Calculated properties

When HfRuNiSi2(100) in I-4m2, #119 (slab thickness = 7.6 Å) is calculated with DFT-r2SCAN, the mean nearest-neighbour (NN) spacing is 2.387 Å, the extent of the slab's atomic coordinates along the surface normal is 6.024 Å and the shortest nearest-neighbor distance is 2.232 Å.